{"compound": "SrCaAl₂", "space_group": "Cmcm", "method": "r2SCAN", "states at the Fermi level [per eV per atom]": 0.41}
{"compound": "Cs₂CrCl₅·4H₂O", "space_group": "C2/c", "method": "r2SCAN+U", "other spins edge below the valence band top [eV]": 0.30, "other spins edge above the conduction band bottom [eV]": 0.94}
{"compound": "Cr₂NiPd₉", "space_group": "P4/mmm", "method": "r2SCAN", "electrons per atom (filled shells, Cr 3d)": 4.8, "band centre from the Fermi level (filled shells, Cr 3d) [eV]": -1.85, "electrons per atom (filled shells, Ni 3d)": 8.7, "band centre from the Fermi level (filled shells, Ni 3d) [eV]": -1.89, "electrons per atom (filled shells, Pd 4d)": 9.3, "band centre from the Fermi level (filled shells, Pd 4d) [eV]": -2.83}
{"compound": "CaPt₂Zn₉", "space_group": "I4₁/amd", "method": "r2SCAN", "field gradient Vzz (Ca) [×10²¹ V/m²]": 0.08, "field gradient's asymmetry (Ca)": 0.00, "quadrupole coupling size (Ca) [MHz]": 0.075, "highest NQR line (Ca) [MHz]": 0.016}
{"compound": "C27H29NO6S", "space_group": "P1", "method": "r2SCAN+rVV10", "field gradient Vzz (N) [×10²¹ V/m²]": -11.3, "field gradient's asymmetry (N)": 0.21, "quadrupole coupling size (N) [MHz]": 5.57, "highest NQR line (N) [MHz]": 4.47, "field gradient Vzz (S) [×10²¹ V/m²]": -1.68, "field gradient's asymmetry (S)": 0.47}
{"compound": "Tl₂ReI₂Cl₄", "space_group": "C2/m", "method": "r2SCAN+rVV10", "calculated band gap [eV]": 1.59}
{"compound": "CdIn₄As₄Se", "space_group": "R3m", "method": "GW (G0W0@HSE06)", "calculated least direct gap [eV]": 0.51, "quasiparticle weight at valence top": 0.74, "quasiparticle weight at conduction bottom": 0.76, "calculated band gap with spin-orbit coupling [eV]": 0.41, "calculated least direct gap with spin-orbit coupling [eV]": 0.41}
{"compound": "PrPdPb", "space_group": "P6̄2m", "method": "r2SCAN", "plasma frequency [eV]": 2.49, "rms Fermi velocity [×10⁵ m/s]": 3.91, "resistivity times mean free path [×10⁻¹⁶ Ω m²]": 31.9, "lowest plasma frequency [eV]": 2.12, "highest plasma frequency [eV]": 3.11, "resistivity times mean free path along best axis [×10⁻¹⁶ Ω m²]": 20.8}
{"compound": "Sr2AgZn", "space_group": "P4/mmm", "method": "r2SCAN", "interband ε2 (0.5 eV)": 41, "interband ε2 (0.75 eV)": 31, "interband ε2 (1 eV)": 19, "interband ε2 (1.25 eV)": 8.5, "interband ε2 (1.5 eV)": 5.6, "interband ε2 (2 eV)": 5.5}
{"compound": "Ag₂MgBr₄", "space_group": "I4̄2m", "method": "r2SCAN+rVV10", "formation energy [eV/atom]": -0.90}
{"compound": "Sr₂IrCuC", "space_group": "P4/mmm", "method": "r2SCAN", "colour CIELAB (L*)": 74, "colour CIELAB (a*)": 0.00, "colour CIELAB (b*)": 4, "colour CIELAB (C*)": 4}
{"compound": "FeCo₄", "space_group": "I4/mmm", "method": "r2SCAN", "plasma frequency [eV]": 7.38, "rms Fermi velocity [×10⁵ m/s]": 5.46, "resistivity times mean free path [×10⁻¹⁶ Ω m²]": 6.62, "lowest plasma frequency [eV]": 7.20, "highest plasma frequency [eV]": 7.47, "resistivity times mean free path along best axis [×10⁻¹⁶ Ω m²]": 5.98}